| Compound | Space group | Functional | Remark | Result |
|---|---|---|---|---|
| IrYO4 | P21/c | r²SCAN | elastically unstable | stiffness coefficient c46 3.9 GPa |
| FeMg3Si2O8 | Pmc21 | r²SCAN+U | - | stiffness coefficient c44 75.1 GPa; stiffness coefficient c55 52.4 GPa; stiffness coefficient c66 75.9 GPa |
| V2HfB6 | P6/mmm | r²SCAN | - | stiffness coefficient c11 656 GPa; stiffness coefficient c12 93.4 GPa; stiffness coefficient c13 135 GPa; stiffness coefficient c33 445 GPa; stiffness coefficient c44 228 GPa |
| Sn2TiBa3O9 | P-3m1 | r²SCAN | - | stiffness coefficient c11 310 GPa; stiffness coefficient c12 95.9 GPa; stiffness coefficient c13 91.0 GPa; stiffness coefficient c33 315 GPa; stiffness coefficient c44 103 GPa; stiffness coefficient c14 6.5 GPa |